First-principles data

1. CuPdF4 in P21/c, #14: DFT (r2SCAN) electron mass within layers 3.0 m_e, electron density of states mass 2.8 m_e, effective density of conduction states at 300 K 1.2e+20 per cm³, distance to the next conduction band of its spin 0.00 eV, distance to the conduction bottom of the other spin 0.67 eV, hole mass 9.3 m_e
2. MgHgCl4 in C2/m: r2SCAN+rVV10 electron mass within layers 0.41 m_e, electron density of states mass 0.48 m_e, effective density of conduction states at 300 K 8.3e+18 per cm³, distance to the next conduction band 3.41 eV, hole mass 1.9 m_e, hole mass within layers 1.6 m_e
3. Ce2NI3 in C2/m, #12: r2SCAN+rVV10 electron mass within layers 2.8 m_e, electron density of states mass 2.9 m_e, effective density of conduction states at 300 K 1.2e+20 per cm³, distance to the next conduction band of its spin 0.37 eV, hole mass 18 m_e, hole mass within layers 12 m_e
4. Mg5VCl12 in C2/m, #12: r2SCAN+U+rVV10 electron mass within layers 36 m_e, electron density of states mass 19 m_e, effective density of conduction states at 300 K 2e+21 per cm³, distance to the next conduction band of its spin 0.00 eV, hole mass 26 m_e, hole mass within layers 17 m_e
5. CrF3 in C2/m, #12: r2SCAN+U+rVV10 electron mass within layers 3.6 m_e, electron density of states mass 4.5 m_e, effective density of conduction states at 300 K 2.4e+20 per cm³, distance to the next conduction band of its spin 0.08 eV, distance to the conduction bottom of the other spin 0.92 eV, hole mass 13 m_e
6. GeO2N in P2/m, #10: r2SCAN+rVV10 electron mass within layers 0.42 m_e, electron density of states mass 1.1 m_e, effective density of conduction states at 300 K 3e+19 per cm³, distance to the next conduction band 1.75 eV, hole mass 3.3 m_e, hole mass within layers 2.3 m_e
7. Li2Cu2Br5 in P-1, #2: r2SCAN+rVV10 electron mass within layers 7.6 m_e, electron density of states mass 5.2 m_e, effective density of conduction states at 300 K 3e+20 per cm³, distance to the next conduction band of its spin 3.50 eV, hole mass 3.2 m_e, hole mass within layers 2.9 m_e
8. EuSnI4 in C2/m, #12: r2SCAN+rVV10 electron mass within layers 0.37 m_e, electron density of states mass 0.46 m_e, effective density of conduction states at 300 K 7.9e+18 per cm³, distance to the next conduction band of its spin 0.59 eV, distance to the conduction bottom of the other spin 0.03 eV, hole mass 25 m_e
9. TbBiCl6 in C2, #5: r2SCAN+rVV10 electron mass within layers 5.8 m_e, electron density of states mass 7.5 m_e, effective density of conduction states at 300 K 5.1e+20 per cm³, distance to the next conduction band 0.12 eV, hole mass 3.4 m_e, hole mass within layers 3.6 m_e
10. C in Immm: r2SCAN+rVV10 electron mass within layers 0.73 m_e, electron density of states mass 1.8 m_e, effective density of conduction states at 300 K 5.8e+19 per cm³, distance to the next conduction band 0.42 eV, hole mass 0.93 m_e, hole mass within layers 0.82 m_e [lab value: C (diamond, Fd-3m): hole mass 1.1 m_e (300 K)]
11. AgHI in C2/m: r2SCAN+rVV10 electron mass within layers 0.46 m_e, electron density of states mass 0.73 m_e, effective density of conduction states at 300 K 1.6e+19 per cm³, distance to the next conduction band 1.21 eV, hole mass 2.4 m_e, hole mass within layers 1.6 m_e
12. CaZn(TeO3)2 in C2/c, #15: r2SCAN+rVV10 electron mass within layers 2.6 m_e, electron density of states mass 4.2 m_e, effective density of conduction states at 300 K 2.1e+20 per cm³, distance to the next conduction band 0.25 eV, hole mass 5.4 m_e, hole mass within layers 4.1 m_e
13. NaB(OH)4 in P21/c, #14: r2SCAN+rVV10 electron mass within layers 0.56 m_e, electron density of states mass 0.55 m_e, effective density of conduction states at 300 K 1e+19 per cm³, distance to the next conduction band 1.10 eV, hole mass 8.7 m_e, hole mass within layers 6.5 m_e
14. AgC2S2O6F6 in P-1, #2: r2SCAN+rVV10 electron mass within layers 4.4 m_e, electron density of states mass 12 m_e, effective density of conduction states at 300 K 1e+21 per cm³, hole mass 3.9 m_e, hole mass within layers 2.6 m_e, hole density of states mass 5.5 m_e
15. PbAmI4 in C2/m, #12: r2SCAN+rVV10 electron mass within layers 0.40 m_e, electron density of states mass 0.71 m_e, effective density of conduction states at 300 K 1.5e+19 per cm³, distance to the next conduction band of its spin 0.04 eV, hole mass 2.9 m_e, hole mass within layers 2.0 m_e
16. beta′-As2Te3 in P21/m, #11: r2SCAN+rVV10 electron mass within layers 0.093 m_e, electron density of states mass 0.33 m_e, effective density of conduction states at 300 K 4.7e+18 per cm³, distance to the next conduction band 0.04 eV, hole mass 0.30 m_e, hole mass within layers 0.32 m_e [lab value: As2Te3 (monoclinic, P21/c): hole mass 0.5 m_e (density-of-states)]
17. KTl2PO4 in Pmn21, #31: r2SCAN+rVV10 electron mass within layers 0.44 m_e, electron density of states mass 0.62 m_e, effective density of conduction states at 300 K 1.2e+19 per cm³, distance to the next conduction band 1.27 eV, hole mass 0.68 m_e, hole mass within layers 0.50 m_e
18. VOF3 in P1, #1: r2SCAN+rVV10 electron mass within layers 27 m_e, electron density of states mass 16 m_e, effective density of conduction states at 300 K 1.7e+21 per cm³, distance to the next conduction band 0.02 eV, hole mass 12 m_e, hole mass within layers 11 m_e
19. CaYbI4 in P2/m, #10: r2SCAN+rVV10 electron mass within layers 0.53 m_e, electron density of states mass 1.1 m_e, effective density of conduction states at 300 K 3.1e+19 per cm³, distance to the next conduction band 0.01 eV, hole density of states mass 42 m_e, effective density of valence states at 300 K 6.7e+21 per cm³
20. LiZnCl3 in Cmc21, #36: r2SCAN+rVV10 electron mass within layers 0.45 m_e, electron density of states mass 0.48 m_e, effective density of conduction states at 300 K 8.5e+18 per cm³, distance to the next conduction band 0.74 eV, hole mass 1.9 m_e, hole mass within layers 3.9 m_e
21. Cu(HSeO3)2 in P21/c: DFT (r2SCAN) electron mass within layers 11 m_e, electron density of states mass 13 m_e, effective density of conduction states at 300 K 1.2e+21 per cm³, distance to the next conduction band of its spin 0.00 eV, hole mass 13 m_e, hole mass within layers 10 m_e
22. PtGeSe4 in C2/m, #12: r2SCAN+rVV10 electron mass within layers 0.62 m_e, electron density of states mass 2.4 m_e, effective density of conduction states at 300 K 9.4e+19 per cm³, distance to the next conduction band 0.58 eV, hole mass 0.48 m_e, hole mass within layers 1.4 m_e
23. C8H8Cl2CuN4O8 in C2/c: r2SCAN+rVV10 electron mass within layers 30 m_e, electron density of states mass 16 m_e, effective density of conduction states at 300 K 1.6e+21 per cm³, distance to the next conduction band of its spin 0.77 eV, hole mass 9.2 m_e, hole mass within layers 6.1 m_e
24. Pd4Te3Br4 in P-1: r2SCAN+rVV10 electron mass within layers 0.48 m_e, electron density of states mass 3.2 m_e, effective density of conduction states at 300 K 1.4e+20 per cm³, distance to the next conduction band 0.02 eV, hole mass 3.6 m_e, hole mass within layers 3.0 m_e